We ran PET-OMat-S (machine-learned potential) on ordered Zr₀.₂Ti₀.₈N (space group #166) (+2% uniaxial strain along [0001], other dimensions held) and found that its strain energy per atom is 5.428 meV/atom and its σ (uniaxial, tension positive) is 8.501 GPa. When Ga5P2As3 (space group I-4m2) (+1% uniaxial strain along [100], other dimensions held) is calculated with PET-OMAD-S+D3(BJ) (machine-learned potential), the strain energy per atom is 0.919 meV/atom and the σ (uniaxial, tension positive) is 1.375 GPa. We ran PET-MAD-S 1.6+D3(BJ) (machine-learned potential) on chalcopyrite CdGeP2 (space group I-42d) (+1.5% uniaxial strain along [100], other dimensions held) and found that its strain energy per atom is 1.622 meV/atom and its σ (uniaxial, tension positive) is 1.574 GPa. When MoSeS (space group #12) (+2% biaxial strain in the (100) plane, other dimensions held) is calculated with SevenNet-0+D3(BJ) (machine-learned potential), the strain energy per atom is 11.06 meV/atom and the average in-plane stress (σxx + σyy)/2 (tensile > 0) is 4.487 GPa. We ran LDA on ordered In₀.₂₅Ga₀.₇₅Se₀.₂₅S₀.₇₅ (space group #156) (+1.6% biaxial strain in the (0001) plane) and found that its strain energy per atom is 4.306 meV/atom and its average in-plane stress (σxx + σyy)/2 (tensile > 0) is 1.902 GPa. We ran MACE-MPA-0 (machine-learned potential) on TaTiBa₂O₆ (space group #123) (+2% biaxial strain in the (001) plane, other dimensions held) and found that its strain energy per atom is 12.59 meV/atom and its average in-plane stress (σxx + σyy)/2 (tensile > 0) is 6.940 GPa. When zinc-blende AlAs (+1.5% uniaxial strain along [001]) is calculated with r2SCAN, the strain energy per atom is 1.316 meV/atom and the σ (uniaxial, tension positive) is 1.266 GPa. When ordered Si₀.₇₅Ge₀.₂₅O₂ (space group #5) (+3.38% shear strain between [010] and [001]) is calculated with PBEsol, the strain energy per atom is 2.838 meV/atom and the τ_shear is 1.807 GPa. When HfTiO4 (space group P-421m) (-1.2% biaxial strain in the (001) plane) is calculated with PBEsol, the strain energy per atom is 3.824 meV/atom and the average in-plane stress (σxx + σyy)/2 (tensile > 0) is -4.555 GPa. When HfGeO₄ (space group #65) (-0.75% uniaxial strain along [010]) is calculated with MACE-MPA-0 (machine-learned potential), the strain energy per atom is 0.820 meV/atom and the σ (uniaxial, tension positive) is -3.159 GPa. When Bi2Te (space group P-3m1) (-0.75% biaxial strain in the (0001) plane) is calculated with PBE, the strain energy per atom is 0.275 meV/atom and the average in-plane stress (σxx + σyy)/2 (tensile > 0) is -0.309 GPa. When CuLaS₂ (space group #14) (+2% uniaxial strain along [010]) is calculated with SevenNet-0 (machine-learned potential), the strain energy per atom is 1.819 meV/atom and the σ (uniaxial, tension positive) is 1.366 GPa. When AgAuNi₂ (space group #25) (-1% uniaxial strain along [100]) is calculated with EAM (force field), the strain energy per atom is 0.521 meV/atom and the σ (uniaxial, tension positive) is -1.177 GPa. We ran PBE+D3(BJ) on ordered MoS₀.₅SeTe₀.₅ (space group #156) (+1.5% biaxial strain in the (0001) plane, other dimensions held) and found that its strain energy per atom is 5.741 meV/atom and its average in-plane stress (σxx + σyy)/2 (tensile > 0) is 3.129 GPa. When ordered In₀.₅Ga₀.₅As₀.₅Sb₀.₅ (space group #25) (-1.5% uniaxial strain along [010]) is calculated with BLYP, the strain energy per atom is 1.549 meV/atom and the σ (uniaxial, tension positive) is -1.031 GPa. We ran rigid-ion Morse (force field) on ilmenite-type MnSnO3 (space group R-3) (-0.75% uniaxial strain along [1-100]) and found that its strain energy per atom is 0.435 meV/atom and its σ (uniaxial, tension positive) is -1.530 GPa. When Nb₂AlScO₈ (space group #21) (+3.6% biaxial strain in the (010) plane, other dimensions held) is calculated with PBEsol, the strain energy per atom is 41.79 meV/atom and the average in-plane stress (σxx + σyy)/2 (tensile > 0) is 14.20 GPa. We ran PET-MAD-S 1.6 (machine-learned potential) on GaSb (space group #119) (-2.25% uniaxial strain along [110], other dimensions held) and found that its strain energy per atom is 4.694 meV/atom and its σ (uniaxial, tension positive) is -2.893 GPa. We ran EAM (force field) on FePt2Ni9 (space group P4/mmm) (+2% uniaxial strain along [001], other dimensions held) and found that its strain energy per atom is 3.202 meV/atom and its σ (uniaxial, tension positive) is 4.457 GPa. We ran MACE-MPA-0 (machine-learned potential) on W8CoNiSi2 (space group P422) (-4.5% biaxial strain in the (001) plane, other dimensions held) and found that its strain energy per atom is 168.0 meV/atom and its average in-plane stress (σxx + σyy)/2 (tensile > 0) is -49.93 GPa. When ordered Hf₀.₅Zr₀.₅O₂ (space group #115) (+1.6% uniaxial strain along [001], other dimensions held) is calculated with SevenNet-l3i5 (machine-learned potential), the strain energy per atom is 2.111 meV/atom and the σ (uniaxial, tension positive) is 3.569 GPa. When wurtzite CuCl (space group #186) (-2% uniaxial strain along [1-100]) is calculated with GFN1-xTB (tight binding), the strain energy per atom is 0.933 meV/atom and the σ (uniaxial, tension positive) is -0.703 GPa. We ran r2SCAN on cubic perovskite SnBaO₃ (+1.5% biaxial strain in the (111) plane) and found that its strain energy per atom is 5.988 meV/atom and its average in-plane stress (σxx + σyy)/2 (tensile > 0) is 4.696 GPa. When Ni4AgCuSn2 (space group P4/mmm) (-3% biaxial strain in the (100) plane, other dimensions held) is calculated with SevenNet-l3i5 (machine-learned potential), the strain energy per atom is 26.68 meV/atom and the average in-plane stress (σxx + σyy)/2 (tensile > 0) is -10.96 GPa. We ran PET-OMat-S+D3(BJ) (machine-learned potential) on ordered W₀.₅Mo₀.₅Se₂ (space group #187) (+3% biaxial strain in the (0001) plane) and found that its strain energy per atom is 23.27 meV/atom and its average in-plane stress (σxx + σyy)/2 (tensile > 0) is 6.010 GPa. When AlCd₂AgS₄ (space group #31) (+2% biaxial strain in the (001) plane) is calculated with PBEsol, the strain energy per atom is 5.318 meV/atom and the average in-plane stress (σxx + σyy)/2 (tensile > 0) is 1.984 GPa. When Cd3In (space group Immm) (+0.8% uniaxial strain along [100]) is calculated with PBEsol (remark: doubtful), the strain energy per atom is 0.403 meV/atom. When LiLa2FeO6 (space group R-3) (+1.2% biaxial strain in the (0001) plane) is calculated with CHGNet 0.3.0 (machine-learned potential), the strain energy per atom is 1.573 meV/atom and the average in-plane stress (σxx + σyy)/2 (tensile > 0) is 1.754 GPa. When MgZnO2 (space group P3m1) (-2.4% biaxial strain in the (0001) plane) is calculated with PET-OMat-S (machine-learned potential), the strain energy per atom is 11.20 meV/atom and the average in-plane stress (σxx + σyy)/2 (tensile > 0) is -6.144 GPa. When Al2SeS (space group P3m1) (+0.8% biaxial strain in the (0001) plane) is calculated with PBE+D3(BJ), the strain energy per atom is 1.066 meV/atom and the average in-plane stress (σxx + σyy)/2 (tensile > 0) is 0.964 GPa. When FeB-type HfSi (-3% biaxial strain in the (001) plane) is calculated with PET-MAD-S 1.6 (machine-learned potential), the strain energy per atom is 32.18 meV/atom and the average in-plane stress (σxx + σyy)/2 (tensile > 0) is -10.87 GPa. We ran r2SCAN on 4H-Ge (+1.5% biaxial strain in the (0001) plane) and found that its strain energy per atom is 5.618 meV/atom and its average in-plane stress (σxx + σyy)/2 (tensile > 0) is 2.483 GPa.